Simulation summary

LaHfNO2 (I212121) by SevenNet-l3i5 (machine-learned potential) → ΔHf -2.88 eV atom⁻¹
K2Sb4S7 (C2/c) by PET-OMAD-S (machine-learned potential) → ΔHf -0.57 eV atom⁻¹
Al3B5Si (No. 38) by PET-MAD-S 1.6 (machine-learned potential) → ΔHf 0.16 eV atom⁻¹
PtSe2Te2W (No. 6) by rev-vdW-DF2 → ΔHf -0.16 eV atom⁻¹
InN4Y3 (No. 166) by DFT (PBE) → ΔHf -1.19 eV atom⁻¹
HgMg2SeTe2 (No. 119) by DFT (PBEsol) → ΔHf -0.70 eV atom⁻¹
MoS4Sn (No. 187) by DFT (PBEsol) (remark: doubtful: it includes the strain energy of another functional's geometry) → ΔHf -0.47 eV atom⁻¹
ordered Ta0.5Nb0.5Mo (No. 12) by DFT (PBEsol) → ΔHf -0.09 eV atom⁻¹
ordered ReS1.25Te0.75 (No. 6) by DFT-LDA (remark: doubtful: it includes the strain energy of another functional's geometry) → ΔHf -0.30 eV atom⁻¹
AlCuNbNi (No. 99) by DFT (PBE) → ΔHf -0.28 eV atom⁻¹
bismuth antimonide (BiSb) (No. 186) by rSCAN → ΔHf 0.13 eV atom⁻¹
In3GaPAs3 (Pm) by PET-OMAD-S (machine-learned potential) → ΔHf -0.22 eV atom⁻¹
thallium gallium telluride (TlGaTe2) (No. 140) by PET-OMAD-S (machine-learned potential) → ΔHf -0.33 eV atom⁻¹
CdHgSeTe (Pmm2) by PET-OMat-S (machine-learned potential) → ΔHf -0.35 eV atom⁻¹
P3Ta2 (No. 62) by PET-OMAD-S (machine-learned potential) → ΔHf -0.72 eV atom⁻¹
N4PSc5 (No. 12) by PET-OMAD-S (machine-learned potential) → ΔHf -1.85 eV atom⁻¹
MoNiSi2 (No. 4) by DFT (PBEsol) → ΔHf -0.45 eV atom⁻¹
HfN3Ti2 (No. 15) by DFT (PBE) → ΔHf -1.72 eV atom⁻¹
PbSiCSn (P3m1) by BLYP+SOC (remark: doubtful: it includes the strain energy of another functional's geometry) → ΔHf 0.41 eV atom⁻¹
Ba3O9TiZr2 (No. 123) by DFT (PBEsol) → ΔHf -3.36 eV atom⁻¹
CaIn2Si2 (No. 99) by PET-OMat-S (machine-learned potential) → ΔHf 0.06 eV atom⁻¹
Ag3W4 (No. 42) by r2SCAN+rVV10 (remark: doubtful: it includes the strain energy of another functional's geometry) → ΔHf 0.45 eV atom⁻¹
N2OSn2Ti (No. 139) by vdW-DF2 (remark: doubtful: it includes the strain energy of another functional's geometry) → ΔHf -0.64 eV atom⁻¹
wurtzite Si0.5Ge0.5 (No. 186) by revPBE (remark: doubtful: it includes the strain energy of another functional's geometry) → ΔHf 0.05 eV atom⁻¹
Y3Ge6N11 (P4bm) by DFT (PBE) (remark: doubtful: it includes the strain energy of another functional's geometry) → ΔHf -0.49 eV atom⁻¹
H2SeSi (No. 123) by rev-vdW-DF2 → ΔHf 0.25 eV atom⁻¹
Mo2N3Ru (No. 36) by r2SCAN meta-GGA → ΔHf -0.20 eV atom⁻¹
Sr2LaTaP4 (C2/m) by MACE-MPA-0 (machine-learned potential) → ΔHf -1.03 eV atom⁻¹
NbO6Pb2Sn (No. 123) by optB88-vdW (remark: doubtful: it includes the strain energy of another functional's geometry) → ΔHf -1.89 eV atom⁻¹
Al2B4N3Sb3 (No. 156) by PBE+rVV10L (remark: doubtful: it includes the strain energy of another functional's geometry) → ΔHf 0.44 eV atom⁻¹
Cd2I6Pb (No. 160) by r2SCAN+D3(BJ) (remark: doubtful: it includes the strain energy of another functional's geometry) → ΔHf -0.96 eV atom⁻¹
zinc telluride (ZnTe) (No. 63) by DFT-LDA → ΔHf -0.14 eV atom⁻¹; vs measured: ZnTe (F-43m): formation enthalpy -30 kcal/mol, or -0.65 eV/atom (298 K)